PtNiGeSi (No. 25), at 5 gigapascals by r2SCAN meta-GGA => electronic density of states near the Fermi level (within about 0.2 eV) 0.217 states/eV per atom, average vF 6.666 10⁵ m/s
Ta2Pd (P4/nmm), +1.5% shear strain between [001] and [100] by rVV10 => electronic density of states near the Fermi level (within about 0.2 eV) 0.824 states/eV per atom
TiP (No. 225) by GGA-PBEsol => electronic density of states near the Fermi level (within about 0.2 eV) 0.630 states/eV per atom, average vF 5.260 10⁵ m/s
Sc2MoSi5 (No. 107) by r2SCAN+rVV10 => electronic density of states near the Fermi level (within about 0.2 eV) 0.502 states/eV per atom
Hg3S2Se (No. 71) by r2SCAN meta-GGA => electronic density of states near the Fermi level (within about 0.2 eV) 0.428 states/eV per atom, VRH shear modulus G 17.30 GPa, E_VRH 48.08 GPa, Poisson's ratio from the Hill-averaged bulk and shear moduli 0.390, vL (polycrystal) 3.187 km s⁻¹, transverse wave speed cT in a polycrystalline solid 1.356 km s⁻¹
Ru5Ni (No. 187) by HSE06 hybrid DFT => electronic density of states near the Fermi level (within about 0.2 eV) 0.691 states/eV per atom
MgNiCuZn (No. 216) by SCAN => electronic density of states near the Fermi level (within about 0.2 eV) 0.408 states/eV per atom, average vF 7.944 10⁵ m/s
LaZnGa2Al4 (No. 123) by r2SCAN meta-GGA => electronic density of states near the Fermi level (within about 0.2 eV) 0.322 states/eV per atom
ScHf3O2S2 (No. 156) by GGA-PBEsol => electronic density of states near the Fermi level (within about 0.2 eV) 0.593 states/eV per atom, VRH shear modulus G 84.09 GPa, E_VRH 217.7 GPa, c11 274.4 GPa, c12 104.0 GPa, c13 142.9 GPa
AuZnIn2 (No. 194) by DFT-LDA => electronic density of states near the Fermi level (within about 0.2 eV) 0.353 states/eV per atom
LaScGa2 (No. 123), +1% [001] uniaxial strain, lateral dimensions fixed by HSE06 hybrid DFT => electronic density of states near the Fermi level (within about 0.2 eV) 0.447 states/eV per atom, average vF 5.049 10⁵ m/s
Sc2TeSe (No. 194) by PBEsol+SOC => electronic density of states near the Fermi level (within about 0.2 eV) 0.408 states/eV per atom
Pt (No. 63) by GGA-PBEsol => electronic density of states near the Fermi level (within about 0.2 eV) 1.782 states/eV per atom, average vF 3.932 10⁵ m/s
MoSi2-type Ti2Pd (No. 139) by GGA-PBEsol => electronic density of states near the Fermi level (within about 0.2 eV) 0.619 states/eV per atom, average vF 4.247 10⁵ m/s, unscreened plasma energy averaged over polarisation directions 4.526 eV, ωp (basal plane) 4.759 eV, c-axis unscreened plasma energy 4.019 eV, mean ρ0 × λ over crystal directions 11.16 10⁻¹⁶ Ω m²
LaYSbC2 (No. 107) by vdW-DF2 (remark: doubtful) => electronic density of states near the Fermi level (within about 0.2 eV) 0.501 states/eV per atom
Ti2MoSi6 (No. 21), at the lattice parameters of W2MoSi6 by mBEEF => electronic density of states near the Fermi level (within about 0.2 eV) 0.288 states/eV per atom
PtAu2Zn (No. 123) by r2SCAN meta-GGA => electronic density of states near the Fermi level (within about 0.2 eV) 0.158 states/eV per atom, average vF 8.458 10⁵ m/s, unscreened plasma energy averaged over polarisation directions 5.023 eV, ωp (basal plane) 5.556 eV, c-axis unscreened plasma energy 3.732 eV, mean ρ0 × λ over crystal directions 19.12 10⁻¹⁶ Ω m²
Sc4AgAl3 (No. 139) by HISS => electronic density of states near the Fermi level (within about 0.2 eV) 0.444 states/eV per atom
Pd2InTi (No. 123) by WC+SOC => electronic density of states near the Fermi level (within about 0.2 eV) 0.610 states/eV per atom, average vF 3.319 10⁵ m/s
Au3Ag (No. 25), at 1.5 gigapascals by vdW-DF-cx => electronic density of states near the Fermi level (within about 0.2 eV) 0.334 states/eV per atom, average vF 10.10 10⁵ m/s
BaMgAg (No. 129) by HSE06 hybrid DFT => electronic density of states near the Fermi level (within about 0.2 eV) 0.753 states/eV per atom, VRH shear modulus G 9.07 GPa, E_VRH 23.78 GPa, c11 37.23 GPa, c12 14.38 GPa, c13 16.60 GPa
TaVMn (No. 74) by HSE06 hybrid DFT => electronic density of states near the Fermi level (within about 0.2 eV) 0.386 states/eV per atom, VRH shear modulus G 110.0 GPa, E_VRH 287.3 GPa, Poisson's ratio from the Hill-averaged bulk and shear moduli 0.306, vL (polycrystal) 5.848 km s⁻¹, transverse wave speed cT in a polycrystalline solid 3.092 km s⁻¹
AgNi2InSb (No. 156), at the lattice parameters of CoNi2InSb by r2SCAN meta-GGA => electronic density of states near the Fermi level (within about 0.2 eV) 0.314 states/eV per atom, unscreened plasma energy averaged over polarisation directions 5.403 eV, ωp (basal plane) 6.079 eV, c-axis unscreened plasma energy 3.697 eV, mean ρ0 × λ over crystal directions 12.92 10⁻¹⁶ Ω m², basal-plane ρλ 10.64 10⁻¹⁶ Ω m²
Rh5Zn (No. 123), +0.8% equibiaxial strain in (001) by rVV10 => electronic density of states near the Fermi level (within about 0.2 eV) 1.417 states/eV per atom, strain energy Es 1.630 meV per atom, mean in-plane stress σ∥ (positive = tensile) 2.141 GPa